Simulation summary

Q: What does r2SCAN meta-GGA give for an Cu atom dissolved interstitially in amorphous ZrSiO4 (charge +2, mean over cells) (remark: not checked against measurements; a learned potential made the glass)?
A: The barrier to migrate 10 Å from its lowest site is 2.04 eV.